DFT results

Q: What does PBE give for Vac_{O} (q = 0) (site 4 of 6) in trigonal La3YO6 (P3m1) (30-atom cell)?
A: The avg. 1NN radial relaxation around the defect (+ outward, − inward) is 0.017 Å and the largest host-atom relaxation distance is 0.106 Å.

Task: estimate the r2SCAN result for the (10-10) surface of trigonal Pd5Ni (P-3m1) (9.6 Å film).
Answer: mean density of states in a window of roughly ±0.2 eV centred on EF 1.046 states/eV per atom, degree of spin polarisation around EF -59.28 % and largest local magnetic moment (spin contribution) 1.235 μB

Q: What does MS2 give for O_{i} (q = 0) in monoclinic Ge3Si3N8 (C2) (28-atom cell, from the pure elements) (remark: doubtful: it includes the strain energy of another functional's geometry)?
A: The E_form is 1.0 eV.

Q: What does PBE give for the (110) surface of cubic Li2PdGa (F-43m) (12.8 Å film)?
A: The surface formation energy is 1.0 J/m^2.

Task: estimate the PBE result for O_{N} in wurtzite BN (1 in 18).
Answer: energy of substitution 3.1 eV

Task: estimate the PBE result for CsCl-type LiAg.
Answer: mean density of states in a window of roughly ±0.4 eV centred on EF 0.291 states/eV per atom, Hill-averaged shear modulus GH 15.75 GPa, Hill-averaged Young's modulus 42.14 GPa, highest Γ-point phonon frequency of the simulation cell 375.7 cm-1 and Hill-averaged Poisson ratio 0.338

Task: estimate the PET-MAD-S 1.6 (machine-learned potential) result for monoclinic Hg3ZnSe2Te2 (Pm).
Answer: K0 43 GPa

Task: estimate the PBE result for the (100) surface of monoclinic HfTiO4 (C2/m) (15.1 Å film) (remark: doubtful: it includes the strain energy of another functional's geometry).
Answer: surface formation energy 0.9 J/m^2

Q: What does HSE06@PBE give for rutile SnO2 (P42/mnm)?
A: The computed lowest direct band-gap energy E_dir is 2.790 eV.
In experiments on it, the band gap is 3.6 eV (n-type).

Q: What does r2SCAN give for the (11-20) surface of trigonal TlAlPAs (P3m1) (12.3 Å film)?
A: The E_vac − E_VBM is 5.0 eV.

Task: estimate the PBEsol result for a neutral Hf vacancy in HfO2 (P42/nmc) (24-atom cell).
Answer: avg. 1NN radial relaxation around the defect (+ outward, − inward) 0.065 Å and largest host-atom relaxation distance 0.269 Å

Q: What does PBEsol give for Se_{Sb} (next to 4 Nb and 2 Ta) in orthorhombic TaNbSb2 (Imm2) (25% Se)?
A: The computed E_gap (HOMO-LUMO) is 0.000 eV.

Task: estimate the PBEsol result for the (010) surface of C54 TiGe2 (Fddd) (6.4 Å film).
Answer: mean density of states in a window of roughly ±0.2 eV centred on EF 0.514 states/eV per atom

Task: estimate the PBEsol result for Hf2ZrSi3N8 (P1).
Answer: polycrystalline longitudinal elastic wave velocity vl 6.224 km s⁻¹, isotropic aggregate VS 3.321 km s⁻¹ and elastic Debye temperature θD 488.5 K

Task: estimate the PET-OMAD-S (machine-learned potential) result for monoclinic GeSiO4 (Pc).
Answer: atomic volume 15 Å^3/atom

Q: What does PBEsol give for tetragonal SbSe3 (P4/mmm)?
A: The atomic volume is 24 Å^3/atom.

Q: What does PBE+rVV10L give for a (100) film of SnSi (about 11 Å thick, with In for the outermost Si) (remark: doubtful)?
A: The mean density of states in a window of roughly ±0.2 eV centred on EF is 0.484 states/eV per atom.

Task: estimate the PBE result for orthorhombic NbVP2 (Imm2).
Answer: K0 181 GPa

Task: estimate the r2SCAN result for the (11-20) surface of hexagonal FeTe (P63/mmc) (4.0 Å film).
Answer: net magnetization 1.6 μ_B/atom

Q: What does SevenNet-0 (machine-learned potential) give for HfZr2N3 (P-3m1)?
A: The K0 is 268 GPa.

Q: What does PBE give for a (10-10)-oriented film of Ti (about 10 Å thick, with Nb for the outermost Ti)?
A: The mean density of states in a window of roughly ±0.2 eV centred on EF is 1.690 states/eV per atom.

Q: What does PBE give for N_{C} in trigonal TiMoC (P3m1) (1 in 9)?
A: The lattice parameter a is 3.015 Å, the c lattice constant is 4.808 Å, the doped-site bond distance d_avg, averaged over the 6 nearest neighbours is 2.112 Å and the relative variation of the volume per atom is -0.305 %.

Q: What does PBEsol give for the (110) surface of MnPtAs (F-43m) (6.3 Å film)?
A: The workfunction is 4.7 eV.

Q: What does r2SCAN+rVV10 give for orthorhombic WMoTe4 (Pmma) (remark: doubtful)?
A: The directionally averaged hole effective mass (harmonic mean) is 0.581 m0.